| formula | symmetry | system | method | lowest optical phonon at the zone centre (negative if imaginary) [cm⁻¹] |
|---|---|---|---|---|
| lead hafnate (PbHfO3) | #160 | at a pressure of 10 GPa | GGA-PBEsol | 65.73 |